Simulation summary

crystal & space group & system & method & result \\
\hline
Au & Fm-3m & +3% uniaxial strain along [110] & HSE06 hybrid DFT & density of electronic states g(E) within roughly 0.2 eV on either side of the Fermi level 0.235 states/eV per atom; mean magnitude of the group velocity on the Fermi surface 16.28 10⁵ m/s \\
ordered Mg0.2Cd0.2Zn0.6Se & R3m, no. 160 & - & r2SCAN meta-GGA & total (electronic + ionic) dielectric constant 9.1 \\